First-principles data

[r²SCAN ΔSCF] amorphous InGaZnO4 of low density (4.75 g/cm³), Ga atom (neighbours O at 1.81, 1.83, 1.86 and 1.94 Å; nearest metal Zn at 2.90 Å; 2.38 Å from the defect) at interstitial H (charge +1; as a hydroxyl; nearest metals Ga at 2.4 Å, Ga at 2.6 Å, Zn at 2.7 Å, Zn at 2.9 Å and In at 3.2 Å) (remark: not checked against measurements; a learned potential made the glass; without the cell's charged background, about 0.2 eV higher per unit of positive charge): Ga 2p chemical shift in binding energy, referenced to the average of all Ga sites in the defect-free film = 0.38 eV
[r²SCAN ΔSCF] amorphous Ga2O3 (a-Ga2O3), Ga atom (neighbours O at 1.77, 1.86 and 1.92 Å; H at 1.56 Å; nearest metal Ga at 2.94 Å; 1.56 Å from the defect) at an O vacancy holding two H (charge 0; as two H on metals; the missing O was bonded to 4 Ga; nearest metals Ga at 1.8 Å, Ga at 2.1 Å, Ga at 2.2 Å, Ga at 2.3 Å and Ga at 3.2 Å) (remark: not checked against measurements; a learned potential made the glass): Ga 2p chemical shift in binding energy, referenced to the average of all Ga sites in the defect-free film = -0.12 eV
[r²SCAN ΔSCF] amorphous ternary oxide containing indium and gallium in a mole ratio of 1 to 5, Ga atom (neighbours O at 1.80, 1.85 and 1.93 Å; H at 1.59 Å; nearest metal Ga at 2.72 Å; 1.59 Å from the defect) at an O vacancy holding one H (charge +1; as H on metal; the missing O was bonded to 3 Ga; nearest metals Ga at 1.8 Å, Ga at 2.2 Å, Ga at 2.3 Å, Ga at 2.8 Å and Ga at 3.4 Å) (remark: not checked against measurements; a learned potential made the glass; without the cell's charged background, about 0.2 eV higher per unit of positive charge): Ga 2p chemical shift in binding energy, referenced to the average of all Ga sites in the defect-free film = 0.25 eV
[HSE06 ΔSCF on r²SCAN geometries] amorphous In-Ga-Zn oxide (In:Ga:Zn = 1:3:2), Ga atom (neighbours O at 1.83, 1.84 and 1.84 Å; H at 1.57 Å; nearest metal Ga at 3.07 Å; 1.57 Å from the defect) at an O vacancy holding two H (charge +2; as one H on metal and a hydroxyl; the missing O was bonded to 2 Ga and 1 Zn; nearest metals Ga at 1.7 Å, Zn at 1.9 Å, Ga at 2.5 Å, Ga at 3.1 Å and In at 3.5 Å) (remark: not checked against measurements; a learned potential made the glass; without the cell's charged background, about 0.2 eV higher per unit of positive charge): Ga 2p chemical shift in binding energy, referenced to the average of all Ga sites in the defect-free film = -0.21 eV